First-principles data

DFT-LDA predicts that YSc$_{2}$AlN$_{4}$ in R3m (remark: without LO-TO splitting) has a highest-frequency Γ mode without LO–TO splitting of 676 cm⁻¹.

SevenNet-l3i5 (machine-learned potential) predicts that Nb$_{6}$AsP$_{5}$ in Imm2 (remark: without LO-TO splitting) has a highest-frequency Γ mode without LO–TO splitting of 357 cm⁻¹.

PET-MAD-S 1.6 (machine-learned potential) gives Ga2Al3P4As in Cm (remark: without LO-TO splitting) a highest-frequency Γ mode without LO–TO splitting of 440 cm⁻¹.

SevenNet-l3i5 (machine-learned potential) predicts that PtPdSi in I-4m2 (remark: doubtful; without LO-TO splitting) has a highest-frequency Γ mode without LO–TO splitting of 277 cm⁻¹.